Computed values

Cl interstitial in amorphous InGaZnO$_4$ (cooling rate 270 K/ps) / HSE06 (relaxed in HSE06) (remark: a learned potential made the glass; not checked against measurements; a lower hop is often missed; one hop doesn't show how mobile it is) / standard deviation across sites of the lowest single-hop activation energy of Cl, charge -1: 0.51 eV
gas-phase protolysis Hf(N(CH3)2)4 + (CH3)2NNH2 → Hf(CH3N(CH3)NH)(N(CH3)2)3 + HN(CH3)2 / ωB97M-V//ωB97X-D3(BJ) (remark: this method missed its lab check on activation energies) / enthalpy of activation at 298 K (singlet pathway, from separated reactants): -28.9 kJ mol⁻¹
anatase TiO2 (I41/amd) with Ge on 1.56% of the Ti sites (4.6×10²⁰ cm⁻³), periodic array of neutral dopants, at the undoped r2SCAN lattice, no spin-orbit coupling / TASK on r2SCAN geometries (remark: not checked against measurements) / doped-to-undoped conduction band velocity ratio at the filling level for one electron per dopant, corrected for supercell band folding: 0.98 / unfolded CB spectral weight at E$_F$ assuming 1 e⁻ per dopant: 97 % / Ge-projected weight of the conduction band at the E$_F$ expected for one electron per dopant: 0.0 % / projection of the pristine host conduction band onto the atom the dopant replaces, at the Fermi energy assuming one electron per dopant: 1.5 %
bare β-Ga2O3(010), surface Ga atom (bonded to 5 O; 1.7 Å below the adsorbate-free surface's top heavy atom) beside reacted TaCl5 (split into Cl4Ta (on Ga and O) and Cl (on Ga)), coverage 0.73 per nm² / r2SCAN on r2SCAN+rVV10 geometries (remark: the surface is metastable, as it has a lower form; other products may be lower) / Q$_{Bader}$ of Ga (ground state): 1.96 e / Ga Bader charge (core-hole state, incl. hole charge): 2.35 e
In-Ga-Zn oxide (amorphous, 3:2:1 metal atomic ratio), O atom (neighbours Ga at 1.88 Å (which has 4 O), Ga at 1.92 Å (4 O), In at 2.21 Å (5 O), In at 2.38 Å (5 O); 2.46 Å from the defect) at an O vacancy holding one H (charge +1; as H on metal; the missing O was bonded to 1 In, 2 Ga and 1 Zn; nearest metals Ga at 1.9 Å, In at 2.4 Å, Zn at 2.5 Å, Ga at 2.6 Å and Ga at 3.5 Å) / r2SCAN ΔSCF (remark: not checked against measurements; a learned potential made the glass; without the cell's charged background, about 0.2 eV higher per unit of positive charge) / O 1s chemical shift in binding energy, referenced to the average of all O sites in the defect-free film: 1.31 eV
Hf (P6$_3$/mmc, No. 194), migration of the Be interstitial / PBEsol on r2SCAN geometries (remark: not checked against measurements) / solution energy at the highest saddle point, relative to bulk Be: 2.67 eV
hydroxylated anatase TiO2(001), with 4.7 terminal OH per nm², reaction O-Ti(NEtMe)3* + H2O → O-Ti(NEtMe)2(OH)* + HNEtMe (co-reactant's ligand exchange; following O-H* + Ti(NEtMe)4 → O-Ti(NEtMe)3* + HNEtMe; the grafted Ti is bonded to one O of the surface), 1.28 nm² cell / r2SCAN+rVV10 (remark: the saddle covers only a later part of the step; the starting surface has a lower form) / d(Ti–O) at the TS (bond formed): 2.06 Å / d(H–O) at the TS (bond formed): 1.23 Å / d(H–N) at the TS (bond formed): 1.02 Å / TS bond length of the shorter of the two O–H bonds that are cleaved: 1.17 Å / TS bond length of the longer of the two O–H bonds that are cleaved: 3.15 Å / d(Ti–N) at the TS (bond cleaved): 2.27 Å
hydroxylated (001) surface of monoclinic HfO$_2$ with 7.6 bridging OH groups per nm², band of the Hf-Cl stretch of Cl bonded to two Hf (one mode per cell) at the reacting site after the step O-H* + HfCl4 → O-HfCl3* + HCl, cell area 1.1 nm² / r2SCAN+rVV10 (remark: such values missed their lab check in r2SCAN+rVV10; the product may have lower forms; less sure, as it couples to atoms that were held) / harmonic frequency: 322 cm-1 / harmonic vibrational frequency upon H-to-D isotopic substitution: 326 cm-1
HfZrO$_4$ (P$\bar{1}$, No. 2), Hf-site Be, atomically ordered alloy / r2SCAN with HSE06 band edges (remark: the host's gap may be too narrow; the carriers probably lie mostly on the host's atoms) / (2+/+) charge transition level above the VBM: 1.00 eV / (2+/+) charge transition level below the CBM: 4.37 eV
HF attack in aqueous solution that breaks the Si–Si bond of the silicon model compound SiF$_3$-SiF$_3$, extra explicit waters: 3, etchant: 1 M, mechanism: associative / ωB97M-V/C-PCM//B3LYP-D4 (remark: this method missed its lab check; no saddle was found, so a constrained structure stands in for it) / Gibbs energy change from the separated reactants to transition state 2 (Si–Si bond scission) at 25 °C: 42.8 kJ mol⁻¹
V_O–N complex near the a-HfO$_2$/a-SiO$_2$ interface, 2.0 angstroms inside the HfO$_2$ (amorphous) from interface 1 / r²SCAN (remark: one site in one model; a metastable level in HSE06; the glass itself may hold the carrier; includes a wider rearrangement of the stack; the same calculation in HSE06 missed its lab check) / thermodynamic transition level ε(+3/+2) relative to the valence band maximum of amorphous HfO$_2$: 0.71 eV
adsorbed Ru(CH$_2$CHCHCH$_2$)(CO)$_3$ on Ru(0001) with preadsorbed CO at 7.5 per nm², surface cell area 1.59 nm² / rev-vdW-DF2 / net Bader charge of the adsorbate: -1.01 e / Δφ on adsorption: -0.61 eV / maximum harmonic vibrational wavenumber of the adsorbate: 3149 cm-1
Ge4SeS3 (P-1), vanadium (V, which isn't a vacancy) on Ge's site, an ordered alloy, on the 2i site with 3 S neighbours at a mean 2.44 Å, in the growth that favours it most, with chemical potentials relative to the elements of -2.26 eV for V and 0 eV for Ge / r2SCAN+rVV10 with HSE06 band edges (remark: the defect may not keep this charge in a larger cell; not checked against measurements) / defect formation energy of the -1 charge state for E$_F$ at the valence band edge: 2.78 eV
clean Si0.5Ge0.5(001)-2×1, band of the Si-Si stretch of SiH3 bonded to Si (mixed with the motion of the slab's own bonds; one mode per cell) at the reacting site after the step Si2H6(g) → Si2H5* + H* (at the two atoms of one dimer (bare Si and bare Si)), 2.5 nm² cell / rev-vdW-DF2 (remark: the product may have lower forms) / harmonic frequency: 400 cm-1
gas-phase protolysis Ti(CH3)2Cp2 + HI → Ti(CH3)Cp2I + CH4 / PW6B95-D3(BJ)//ωB97X-D3(BJ) (remark: the same calculation in ωB97M-V missed its lab check on transition metals' reaction enthalpies) / enthalpy of reaction at 298 K: -196.1 kJ mol⁻¹
alpha-quartz SiO2 (P3221), Hf on Si's site next to Zr on Si's site, charge -1, spin 1/2, about C1 symmetry, nucleus: Si with 4 O at 1.58 to 1.63 Å, 5.16 Å from the atom with the most spin / HSE (remark: a lower, rearranged state exists; the isotropic part lacks core polarization) / ²⁹Si principal hyperfine coupling constant (smallest in magnitude): -9.80 MHz / intermediate-magnitude principal value of the ²⁹Si hyperfine tensor: -9.89 MHz / largest-magnitude principal value of the ²⁹Si hyperfine tensor: -12.0 MHz
gaseous Cr(C17H23)2 (C17H23 has SMILES CC(C)(C)c1c[c-](C(C)(C)C)c2ccccc12), from the crystal with space group P21/c, 4 formula units per primitive cell / r2SCAN on an unrelaxed geometry taken from a crystal / S = 2 state energy relative to S = 1: 47 kJ mol⁻¹ / S = 0 state energy relative to S = 1: 105 kJ mol⁻¹
the reaction Ir(C2H4)2(Cp)* → Ir(C2H4)2* + (Cp)* on Ir(111) precovered with 5.6 CO per nm², 1.61 nm² cell / harmonic transition-state theory on optB88-vdW//rev-vdW-DF2 (remark: the same calculation in rev-vdW-DF2 missed its lab check on clean surfaces' barriers; DFT didn't follow the whole path; may be too fast, as any rise to the separated fragments isn't counted) / log10 of the rate constant of the forward reaction in s⁻¹ at 200 °C: 2.3 / log10 of the rate constant of the forward reaction in s⁻¹ at 300 °C: 3.9 / log10 of the rate constant of the forward reaction in s⁻¹ at 400 °C: 5.0
bare hexagonal La2O3(0001), ordered monolayer of the sulfonic acid C4H10O3S (R-SO3H → RSO3* + H*, R = butyl, H* on a surface anion) / rev-vdW-DF2 (remark: not checked against measurements; a small difference, which magnifies errors; at one density or more, includes a rearrangement of the surface) / differential reaction energy per molecule from 2.99 to 3.74 molecules/nm² (negative = favorable): -2.9 eV / differential reaction energy per molecule from 3.74 to 4.99 molecules/nm² (negative = favorable): -0.7 eV
ligand redistribution SiHBr$_3$(g) + BH$_3$(g) → SiH$_2$Br$_2$(g) + BH$_2$Br(g) / ωB97X-D3(BJ) / 298 K reaction entropy at 1 bar: 19.9 J/(mol K) / reaction zero-point energy change ΔE$_{ZPE}$: 3.7 kJ mol⁻¹
otherwise H-covered Si0.75Ge0.25(001)-2×1, reaction Ge2H6(g) → GeH3* + GeH3* (dissociative adsorption) at the two atoms of one dimer (bare Si and bare Si), 2.41 nm² cell / RPBE//r2SCAN+rVV10 (remark: not checked against measurements; one random arrangement of the alloy; other bonds change too; the product isn't quite the equation's) / reaction energy with the separated reactants as the zero of energy, to the product: -0.58 eV
Mo(110) (clean surface), surface Mo atom (bonded to 10 Mo, and to C of the adsorbate; 0.1 Å above the adsorbate-free surface's top heavy atom) beside intact adsorbed COS, adsorbate coverage of 0.89 per nm² / PBEsol ΔSCF on r2SCAN+rVV10 geometries (remark: its lab check passed, but had no case like this; partly dissociated, with a bond stretched by over 18%; at best metastable, as a reacted form is lower) / Mo 3d5/2 core-level binding energy relative to E$_F$ (calibrated against one experimental peak): 227.72 eV / Mo 3d5/2 BE shift from the substrate signal: -0.18 eV
F_O-doped cubic SrTiO$_3$ (Pm-3m) at 1.23% O-site occupancy (6.2×10^20 cm^-3), without spin-orbit coupling, periodic arrangement of neutral dopant atoms, undoped bulk r2SCAN cell dimensions / TASK on r2SCAN geometries (remark: not checked against measurements; forms that distort the whole host were lower) / electron Fermi energy referenced to the conduction band edge: 0.101 eV
reaction SiH3CH3* → CH3* + SiH3* on Si-terminated MnP-type RhSi(011) (axes b < a < c) precovered with 8.8 Cl per nm², surface cell area 1.58 nm² / harmonic transition-state theory on rev-vdW-DF2 (remark: this method missed its lab check on clean surfaces' barriers; the saddle has no imaginary mode on a rigid slab) / common logarithm of the rate constant of the back reaction in s⁻¹ per site, at 300 °C and unit coverages: 1.9 / decadic logarithm of the reactive sticking coefficient at 300 °C in the absence of blocking by the layer: -9.6